CaZnGa₂ in Cmcm by DFT (r2SCAN) -> electrons per atom (filled shells, Zn 3d) 9.9, band centre from the Fermi level (filled shells, Zn 3d) -7.73 eV, electrons per atom (filled shells, Ga 4s) 1.4, band centre from the Fermi level (filled shells, Ga 4s) -6.45 eV, electrons per atom (filled shells, Ga 4p) 2.8, band centre from the Fermi level (filled shells, Ga 4p) -3.00 eV